| compound | symmetry | system | method | remark | result |
|---|---|---|---|---|---|
| Na₉PTe₃ | Pm3̄m | - | PET-OMat-S (machine-learned potential) | without LO-TO splitting | highest Γ-point phonon frequency 249 cm⁻¹ |
| Y₆MoO₁₂ | R3̄ | - | DFT-HSE06 | - | calculated direct band gap 3.915 eV; harmonic average of the effective mass of holes over crystal directions 2.145 m₀ |
| AlGaB4 | Fmm2 | - | TM | doubtful: it includes the strain energy of another functional's geometry | total energy with respect to the Immm-ordered phase -3.470 meV atom⁻¹ |
| ilmenite-type MgGeO₃ | R3̄ | -1.5% uniaxial strain along [1-100], other dimensions held | DFT-HSE06 | doubtful | harmonic average of the effective mass of holes over crystal directions 1.435 m₀ |
| Cu₄Zn₂SiGeS₈ | Amm2 | - | DFT-r2SCAN | - | length of lattice vector a 7.429 angstrom; b-axis length 7.426 angstrom; cell parameter along the c axis 10.55 angstrom; ρ 4.233 g/cc; ⟨dNN⟩ 2.235 angstrom |
| Hf₂InP | P6₃/mmc | - | HSE12 | - | N(E) within ~0.2 eV of EF 0.192 states/eV per atom |
| Na₂ScInCl₆ | R3 | +1.5% uniaxial strain along [1-100] | DFT-HSE06 | - | calculated band gap Eg 3.68 eV |
| Fe₂WCSn | P4/mmm | +1% biaxial strain in the (001) plane | r2SCAN+rVV10 | - | volume 13.2 Å^3/atom |
| Pd3TaTeSe7 | Pm | - | rVV10 | - | ρ 7.146 g/cc; ⟨dNN⟩ 2.568 angstrom; length of lattice vector a 5.627 angstrom; b-axis length 3.735 angstrom; cell parameter along the c axis 13.07 angstrom; lattice angle β of the conventional cell 93.02 ° |
| LuScSe2 | P-3m1 | - | DFT-HSE06 | doubtful: it includes the strain energy of another functional's geometry | formation enthalpy -1.76 eV atom⁻¹ |
| Ag₂Te₃ | Fdd2 | +1.8% shear strain between [001] and [100] | DFT-PBEsol | - | N(E) within ~0.2 eV of EF 0.121 states/eV per atom; E_strain 0.488 meV atom⁻¹; τ_shear 0.301 GPa |
| V₂C | P3̄m1 | - | DFT-HSE06 | doubtful | Fermi velocity averaged over the Fermi surface 3.114 10⁵ m/s |